DFT results

According to DFT-HSE06, the (0001) face of Ta-Sn compound TaSn$_2$ (P6$_4$22) (film 7.4 angstroms in thickness) has a WF of 4.26 eV.
At the DFT-PBEsol level, a (10-10) film of Hf2AlB6 (about 9 Å thick ({11-20} on the underlying hexagonal axes)) shows a WF of 4.34 eV.
At the HISS level, a (101)-oriented CuAu-type NbIr surface (film 6.9 angstroms in thickness) (remark: doubtful: the cells may differ in a second way, such as a distortion that only some of them made, so their differences needn't come from the stated change) shows a WF of 4.42 eV.
According to DFT-PBEsol, the (010) surface of CoNi2Te2 (Ibam) (20.7 Å film) has a WF of 4.33 eV.